Computed values

Calculations on YSc6AlN8 in Pmm2 with DFT (PBE) yield a ΔHf of -1.7 eV/atom.